{"formula": "Cs₂TeI₆", "sg": "Fm3̄m", "xc": "DFT (r2SCAN)", "formation energy [eV/atom]": -1.1}
{"formula": "ScMgPt2Al", "sg": "I-4m2", "xc": "optPBE-vdW", "formation energy [eV/atom]": -0.9}
{"formula": "Pd₆Ge₂Si", "sg": "P6̄2m", "xc": "optPBE-vdW", "formation energy [eV/atom]": -0.5}
{"formula": "CdZn₃Hg₂S₅Se", "sg": "Cm", "xc": "DFT-PBEsol", "formation energy [eV/atom]": -0.6}
{"formula": "Hf3ZrC", "sg": "Pm-3m", "xc": "DFT (r2SCAN)", "formation energy [eV/atom]": -0.3}
{"formula": "HgMn₄S₂Te₃", "sg": "R3m", "xc": "MS0", "remark": "not the ground state; doubtful: it includes the strain energy of another functional's geometry", "formation energy [eV/atom]": -0.5}
{"formula": "Cs₂TaBiO₆", "sg": "Fm3̄m", "xc": "hybrid DFT (HSE06)", "remark": "doubtful: it includes the strain energy of another functional's geometry", "formation energy [eV/atom]": -1.7}
{"formula": "MoRh3Ga2", "sg": "P4/mmm", "xc": "DFT (LDA)", "remark": "doubtful: it includes the strain energy of another functional's geometry", "formation energy [eV/atom]": -0.5}
{"formula": "MgPtCuGa", "sg": "F-43m", "xc": "MS2", "remark": "doubtful: it includes the strain energy of another functional's geometry", "formation energy [eV/atom]": -0.5}
{"formula": "Na₄PdPtH₄", "sg": "Cmmm", "xc": "mBEEF", "formation energy [eV/atom]": -0.4}
{"formula": "LiBa2RuO6", "sg": "Fm-3m", "xc": "DFT (r2SCAN)", "formation energy [eV/atom]": -2.1}
{"formula": "V3Re5", "sg": "P4/mmm", "xc": "DFT (LDA)", "formation energy [eV/atom]": -0.2}
{"formula": "Zr4V2C3", "sg": "P31m", "xc": "mBEEF", "formation energy [eV/atom]": -0.5}
{"formula": "ZrPt5As", "sg": "P4/mmm", "xc": "DFT-PBEsol", "formation energy [eV/atom]": -0.7}
{"formula": "GeSi₂C₃", "sg": "P3m1", "xc": "DFT (r2SCAN)", "formation energy [eV/atom]": -0.1}
{"formula": "HfGe₅N₈", "sg": "F4̄3m", "xc": "DFT (LDA)", "remark": "doubtful: it includes the strain energy of another functional's geometry", "formation energy [eV/atom]": -0.7}